DFT results

- Ag6ScAl5O12 (P-31m): MACE-MPA-0 (machine-learned potential) Hill-averaged shear modulus GH 65.49 GPa, isotropic Young's modulus in the Voigt–Reuss–Hill (VRH) scheme 171.6 GPa, C11 260.8 GPa, C12 87.13 GPa, C13 62.95 GPa, C33 433.3 GPa
- Li2TaNbO6 (Amm2): SevenNet-0 (machine-learned potential) Hill-averaged shear modulus GH 19.41 GPa, isotropic Young's modulus in the Voigt–Reuss–Hill (VRH) scheme 52.87 GPa, Poisson's ratio from the Hill-averaged bulk and shear moduli 0.362, aggregate compressional wave velocity VP 4.542 km s⁻¹, vt (polycrystal) 2.114 km s⁻¹, ΘD (elastic) 289.5 K
- Ta2Nb2AsBi3 (C2): PET-OMAD-S (machine-learned potential) Hill-averaged shear modulus GH 52.26 GPa, isotropic Young's modulus in the Voigt–Reuss–Hill (VRH) scheme 138.3 GPa
- zinc tantalate (ZnTa2O6) (P4_2/mnm): PET-OMat-S (machine-learned potential) Hill-averaged shear modulus GH 80.29 GPa, isotropic Young's modulus in the Voigt–Reuss–Hill (VRH) scheme 210.0 GPa, C11 240.3 GPa, C12 144.6 GPa, C13 135.9 GPa, C33 344.0 GPa
- ordered In0.5Sc0.5N (P3m1): LDA Hill-averaged shear modulus GH 47.58 GPa, isotropic Young's modulus in the Voigt–Reuss–Hill (VRH) scheme 128.9 GPa, C11 238.4 GPa, C12 135.4 GPa, C13 116.0 GPa
- CdHgSeTe (P3m1): Stillinger-Weber (force field) Hill-averaged shear modulus GH 19.50 GPa, isotropic Young's modulus in the Voigt–Reuss–Hill (VRH) scheme 51.36 GPa, C11 74.46 GPa, C12 35.41 GPa, C13 30.77 GPa, C33 77.19 GPa
- CoAgCu2 (C2/m): MACE-MPA-0 (machine-learned potential) Hill-averaged shear modulus GH 46.17 GPa, isotropic Young's modulus in the Voigt–Reuss–Hill (VRH) scheme 123.8 GPa, Poisson's ratio from the Hill-averaged bulk and shear moduli 0.340, aggregate compressional wave velocity VP 4.571 km s⁻¹, vt (polycrystal) 2.249 km s⁻¹, ΘD (elastic) 316.8 K
- Cu2AlGaO4 (P-3m1): MACE-MPA-0 (machine-learned potential) Hill-averaged shear modulus GH 64.24 GPa, isotropic Young's modulus in the Voigt–Reuss–Hill (VRH) scheme 168.8 GPa, C11 232.9 GPa, C12 79.46 GPa, C13 86.84 GPa, C33 445.0 GPa
- VRu2NiSi2 (Pmc2_1): SevenNet-0 (machine-learned potential) Hill-averaged shear modulus GH 43.31 GPa, isotropic Young's modulus in the Voigt–Reuss–Hill (VRH) scheme 121.0 GPa, Poisson's ratio from the Hill-averaged bulk and shear moduli 0.397, aggregate compressional wave velocity VP 5.628 km s⁻¹, vt (polycrystal) 2.329 km s⁻¹, ΘD (elastic) 335.8 K
- RuCoIrSi6 (I4mm): PET-OMat-S (machine-learned potential) Hill-averaged shear modulus GH 38.50 GPa, isotropic Young's modulus in the Voigt–Reuss–Hill (VRH) scheme 107.0 GPa, C11 206.1 GPa, C12 112.6 GPa, C13 160.4 GPa, C33 201.7 GPa
- InGa2PAs2 (P3m1): PET-OMat-S (machine-learned potential) Hill-averaged shear modulus GH 32.88 GPa, isotropic Young's modulus in the Voigt–Reuss–Hill (VRH) scheme 82.84 GPa, C11 103.5 GPa, C12 33.92 GPa, C13 30.09 GPa, C33 122.5 GPa
- MnCoB2 (Pmn2_1): PET-OMat-S (machine-learned potential) Hill-averaged shear modulus GH 149.2 GPa, isotropic Young's modulus in the Voigt–Reuss–Hill (VRH) scheme 379.1 GPa
- ZnAl2ZrN4 (Pm): PET-OMat-S (machine-learned potential) Hill-averaged shear modulus GH 73.40 GPa, isotropic Young's modulus in the Voigt–Reuss–Hill (VRH) scheme 190.7 GPa, Poisson's ratio from the Hill-averaged bulk and shear moduli 0.299, aggregate compressional wave velocity VP 7.530 km s⁻¹, vt (polycrystal) 4.033 km s⁻¹, ΘD (elastic) 581.5 K
- cubic diamond (carbon): SevenNet-0 (machine-learned potential) Hill-averaged shear modulus GH 274.3 GPa, isotropic Young's modulus in the Voigt–Reuss–Hill (VRH) scheme 667.3 GPa, C11 642.4 GPa, C12 266.5 GPa, C44 353.5 GPa, Poisson's ratio from the Hill-averaged bulk and shear moduli 0.216 [measured: shear modulus 536 GPa (diamond, Voigt average of single-crystal constants), Young's modulus 1000 GPa (diamond, 298 K), C11 1076 GPa (diamond, 300 K), C12 125.2 GPa (diamond), C44 576 GPa (cubic, single crystal), Poisson's ratio 0.07 (diamond, CVD)]
- IrTiSi2 (Pmn21): PET-OMat-S (machine-learned potential) Hill-averaged shear modulus GH 63.41 GPa, isotropic Young's modulus in the Voigt–Reuss–Hill (VRH) scheme 168.3 GPa
- TlGaAs2 (P4/mmm): PBEsol Hill-averaged shear modulus GH 23.44 GPa, isotropic Young's modulus in the Voigt–Reuss–Hill (VRH) scheme 62.35 GPa, C11 94.97 GPa, C12 53.09 GPa, C13 48.27 GPa, C33 70.27 GPa